Simulation summary

| crystal | case | functional | isotropic HFCC for ¹³C [MHz] | ¹³C anisotropic hyperfine parameter b (A∥ = a + 2b) [MHz] | N↑ − N↓ in the atom's Voronoi cell [electrons] |
|---|---|---|---|---|---|
| beta-silicon carbide | interstitial N atom, 3C polytype, charge 0, spin 1/2, about C2v symmetry, nucleus: C with 4 Si at 1.85 to 1.89 Å, 2.79 Å from the atom with the most spin, mean of 4 alike | DD-PBE0 on HSE06 geometries | 15.8 | 2.71 | 0.025 |